rutile-structured TiO₂ with Ti-site Si substitution (3 in 8 f.u.), one quasi-random cell, stress-free, space group C2/m, the ideal rutile cell's axes a ≤ b, single domain at 0 K and fixed strain by DFT (LDA) (remark: the same calculation in r2SCAN+rVV10 missed its lab check; functionals give different space groups; undoped rutile TiO2 comes out much too soft) → lowest principal static permittivity 29.6, middle principal static permittivity 39.3, highest principal static permittivity 64.9
perovskite SrTiO₃ with 1 Sr replaced by La and 1 Ti by Al in a supercell of 4 formula units, most stable configuration considered, (110) epilayer with +2% biaxial strain, P1 symmetry, pseudocubic axes ordered so that a ≤ b, one domain, fixed cell, 0 K by DFT-PBEsol (remark: the same calculation in r2SCAN+rVV10 missed its lab check; functionals disagree on how polar it is; for one orientation of the dopants; the cell is polar, so this may be a frozen ferroelectric's response; omits the quantum motion that keeps real SrTiO3 non-polar) → lowest principal static permittivity 80.6, middle principal static permittivity 137, highest principal static permittivity 156
r-TiO₂ (rutile phase), (101) film at -1% biaxial strain, space group P21/c, the ideal rutile cell's axes, single domain at 0 K and fixed strain by r²SCAN+rVV10 with PBEsol's Born charges and ε∞ (remark: this method missed its lab check; functionals disagree over twofold along one direction; undoped rutile TiO2 comes out much too soft) → lowest principal static permittivity 189, middle principal static permittivity 193, highest principal static permittivity 329
perovskite SrTiO₃ with 1 Ti replaced by Sc and 1 O by F in a supercell of 4 formula units, most favorable arrangement found, cell and ions relaxed, space group P1, pseudo-cubic axes with a ≤ b ≤ c, monodomain fixed-strain response at 0 K by r²SCAN+rVV10 with PBEsol's Born charges and ε∞ (remark: this method missed its lab check; functionals disagree on how polar it is; the cell is polar, so this may be a frozen ferroelectric's response; omits the quantum motion that keeps real SrTiO3 non-polar) → lowest principal static permittivity 82.4, middle principal static permittivity 95.5, highest principal static permittivity 133
perovskite SrTiO3 with 3 Ba for Sr in 4 formula units, lowest arrangement found, (001) film at +1% biaxial strain, space group Pmm2, pseudocubic axes a ≤ b, single domain at 0 K and fixed strain by DFT-PBEsol (remark: the same calculation in r2SCAN+rVV10 missed its lab check; for one orientation of the dopants; the cell is polar, so this may be a frozen ferroelectric's response; omits the quantum motion that keeps real SrTiO3 non-polar) → lowest principal static permittivity 33.0, middle principal static permittivity 60.4, highest principal static permittivity 410
(Bi, Na) co-doped SrTiO₃ perovskite (1 Bi and 1 Na on Sr sites per 4 f.u.), lowest-energy config. found, stress = 0, SG Pm, pseudocubic a ≤ b ≤ c, single domain, 0 K, const. strain by r²SCAN+rVV10 with PBEsol's Born charges and ε∞ (remark: this method missed its lab check; the cell is polar, so this may be a frozen ferroelectric's response; omits the quantum motion that keeps real SrTiO3 non-polar) → lowest principal static permittivity 29.8, middle principal static permittivity 65.6, highest principal static permittivity 74.3
anatase cell of 8 TiO₂ units in which beryllium replaces 1 of the titanium atoms and fluorine replaces 2 of the oxygen atoms, lowest-energy configuration in the search, zero-stress geometry, symmetry P1, a ≤ b along the parent anatase axes, single-domain crystal at constant strain, 0 K by DFT (LDA) (remark: the same calculation in r2SCAN+rVV10 missed its lab check; the cell is polar, so this may be a frozen ferroelectric's response) → lowest principal static permittivity 21.3, middle principal static permittivity 36.2, highest principal static permittivity 43.9
rutile TiO2, (101) film clamped to the lattice of IrO2, space group P21/c, the ideal rutile cell's axes, single domain at 0 K and fixed strain by DFT (LDA) (remark: the same calculation in r2SCAN+rVV10 missed its lab check; functionals disagree over twofold along one direction; undoped rutile TiO2 comes out much too soft) → lowest principal static permittivity 133, middle principal static permittivity 202, highest principal static permittivity 266
a (111) superlattice of perovskite SrTiO3 and LaScO3, 1 and 1 cation planes in turn, stress-free, space group Pc, pseudocubic axes a ≤ b ≤ c, single domain at 0 K and fixed strain by DFT (LDA) (remark: the same calculation in r2SCAN+rVV10 missed its lab check; the cell is polar, so this may be a frozen ferroelectric's response; omits the quantum motion that keeps real SrTiO3 non-polar) → lowest principal static permittivity 37.3, middle principal static permittivity 40.8, highest principal static permittivity 41.5
perovskite SrTiO3 with 1 Zr for Ti in 4 formula units, (001) film at +1% biaxial strain, space group P1, pseudocubic axes a ≤ b, single domain at 0 K and fixed strain by r²SCAN+rVV10 with PBEsol's Born charges and ε∞ (remark: this method missed its lab check; for one orientation of the dopants; the cell is polar, so this may be a frozen ferroelectric's response; omits the quantum motion that keeps real SrTiO3 non-polar) → lowest principal static permittivity 51.9, middle principal static permittivity 58.6, highest principal static permittivity 74.2
perovskite-phase SrZrO₃, pseudomorphic (001) layer, in-plane strain ε_xx = ε_yy = -1%, P21/m, pseudocubic axes b ≥ a, one domain, constant-strain conditions at 0 K by r²SCAN+rVV10 with PBEsol's Born charges and ε∞ (remark: not checked against measurements) → lowest principal static permittivity 28.3, middle principal static permittivity 31.9, highest principal static permittivity 37.2
anatase TiO₂ supercell of 12 formula units with 2 Ti replaced by Dy and 1 O vacancy, lowest-energy configuration in the search, zero-stress geometry, symmetry P1, a ≤ b along the parent anatase axes, single-domain crystal at constant strain, 0 K by DFT-PBEsol (remark: the same calculation in r2SCAN+rVV10 missed its lab check; the anatase cell is partly reconstructed; the cell is polar, so this may be a frozen ferroelectric's response) → lowest principal static permittivity 24.8, middle principal static permittivity 27.3, highest principal static permittivity 38.6